Simulation summary

Sr3AlSb3(201) surface (space group Cmce), Sr termination above Sb, Sr, Sb, Al, Sr, Sb and Sr
functional: r²SCAN+rVV10
calculated surface bandgap Eg: 0.80 eV

SrV(PO4)2(001) surface (space group C2/m), half a layer of Sr termination above O
functional: r²SCAN+U
calculated surface bandgap Eg: 1.43 eV

CdAl4O7 (space group C2/c), (110) surface, ending in O over Al
functional: r2SCAN
calculated surface bandgap Eg: 3.04 eV

CrVO4-type InPO4(111) surface, half a layer of In termination above O
functional: r2SCAN
calculated surface bandgap Eg: 1.87 eV

BaGdAuSe3(130) surface (space group Cmcm), Au termination above BaSe
functional: r²SCAN+rVV10
calculated surface bandgap Eg: 1.56 eV

Ruddlesden-Popper Sr2SnO4 (space group I4/mmm), (110) surface, ending in half a plane of O over Sr2SnO2
functional: r2SCAN
calculated surface bandgap Eg: 2.80 eV

Ca4SiN4(001) surface (space group P21/c), Ca termination above N
functional: r2SCAN
calculated surface bandgap Eg: 0.87 eV

Sr3Cu2Sc2O5S2(101) surface (space group I4/mmm), half a layer of Sr termination above O
functional: r2SCAN
calculated surface bandgap Eg: 1.96 eV